We ran r2SCAN meta-GGA on La2PdCu5 in #63 and found that its average La Bader charge is 1.49 e, its average Pd Bader charge is -1.14 e and its average Cu Bader charge is -0.37 e. When Sm2ThS5 in #62 is calculated with r2SCAN meta-GGA, the average Sm Bader charge is 1.97 e, the average Th Bader charge is 2.36 e and the average S Bader charge is -1.26 e. We ran r2SCAN meta-GGA on TiV2Pd8 in #12 and found that its average Ti Bader charge is 1.58 e, its average V Bader charge is 1.18 e and its average Pd Bader charge is -0.49 e. We ran r2SCAN meta-GGA on NdRh2Si2 in #139 and found that its average Nd Bader charge is 1.60 e, its average Rh Bader charge is -0.99 e and its average Si Bader charge is 0.19 e. We ran r2SCAN+rVV10 on C14H20ClN in P21 and found that its average C Bader charge is 0.04 e, its average H Bader charge is 0.07 e, its average N Bader charge is -1.04 e and its average Cl Bader charge is -0.78 e. We ran r2SCAN meta-GGA on Ba2ZrO4 in Pbam and found that its average Ba Bader charge is 1.53 e, its average Zr Bader charge is 2.62 e and its average O Bader charge is -1.42 e. We ran r2SCAN+U on CuSc2B4O10 in #14 and found that its average Cu Bader charge is 1.24 e, its average Sc Bader charge is 2.16 e, its average B Bader charge is 2.43 e and its average O Bader charge is -1.53 e. We ran r2SCAN meta-GGA on Sc6SnSb2Se3 in #12 and found that its average Sc Bader charge is 1.58 e, its average Sn Bader charge is -1.70 e, its average Sb Bader charge is -1.64 e and its average Se Bader charge is -1.50 e. We ran r2SCAN meta-GGA on CePdSn in #62 and found that its average Ce Bader charge is 1.47 e, its average Pd Bader charge is -1.08 e and its average Sn Bader charge is -0.39 e. We ran r2SCAN+rVV10 on Sr2SnBiN in #123 and found that its average Sr Bader charge is 1.40 e, its average Sn Bader charge is 0.24 e, its average Bi Bader charge is -1.38 e and its average N Bader charge is -1.65 e. When C10H18N2O5 in P21 is calculated with r2SCAN+rVV10, the average C Bader charge is 0.56 e, the average H Bader charge is 0.17 e, the average O Bader charge is -1.26 e and the average N Bader charge is -1.23 e. We ran r2SCAN meta-GGA on ScAgZn11 in #12 and found that its average Sc Bader charge is 1.53 e, its average Ag Bader charge is -0.57 e and its average Zn Bader charge is -0.09 e. When Cu2O(AsO4) in Pc is calculated with r2SCAN meta-GGA, the average Cu Bader charge is 1.36 e, the average As Bader charge is 2.81 e and the average O Bader charge is -1.10 e. When CaMg2Zn in P4/nmm is calculated with r2SCAN meta-GGA, the average Ca Bader charge is 1.31 e, the average Mg Bader charge is 0.65 e and the average Zn Bader charge is -2.60 e. We ran r2SCAN+rVV10 on C14H8N2O8 in Aea2 and found that its average C Bader charge is 0.66 e, its average H Bader charge is 0.39 e, its average O Bader charge is -1.23 e and its average N Bader charge is -1.27 e. When La3AuSnSe7 in #173 is calculated with r2SCAN+rVV10, the average La Bader charge is 1.86 e, the average Au Bader charge is -0.15 e, the average Sn Bader charge is 1.27 e and the average Se Bader charge is -0.96 e. When LiCa2PaS5 in #36 is calculated with r2SCAN+rVV10, the average Li Bader charge is 0.88 e, the average Ca Bader charge is 1.53 e, the average Pa Bader charge is 2.35 e and the average S Bader charge is -1.26 e. When Hf3MnIr2 in #65 is calculated with r2SCAN meta-GGA, the average Hf Bader charge is 1.59 e, the average Mn Bader charge is -0.77 e and the average Ir Bader charge is -2.00 e. We ran r2SCAN meta-GGA on V2Co2Pt in #127 and found that its average V Bader charge is 1.15 e, its average Co Bader charge is -0.66 e and its average Pt Bader charge is -0.99 e. We ran r2SCAN meta-GGA on Cs2RbGaO3 in #12 and found that its average Cs Bader charge is 0.80 e, its average Rb Bader charge is 0.83 e, its average Ga Bader charge is 1.78 e and its average O Bader charge is -1.40 e. We ran r2SCAN+rVV10 on CsMnP in #129 and found that its average Cs Bader charge is 0.67 e, its average Mn Bader charge is 0.87 e and its average P Bader charge is -1.53 e. We ran r2SCAN+rVV10 on C8H12Cl2N6O4 in #15 and found that its average C Bader charge is 0.94 e, its average H Bader charge is 0.49 e, its average O Bader charge is -1.22 e, its average N Bader charge is -1.32 e and its average Cl Bader charge is -0.29 e. We ran r2SCAN meta-GGA on Ca2Ir3AlSi4 in #115 and found that its average Ca Bader charge is 1.40 e, its average Ir Bader charge is -2.16 e, its average Al Bader charge is 1.93 e and its average Si Bader charge is 0.44 e. When KAs4O6At in #191 is calculated with r2SCAN+rVV10, the average K Bader charge is 0.91 e, the average As Bader charge is 1.71 e, the average O Bader charge is -1.20 e and the average At Bader charge is -0.52 e.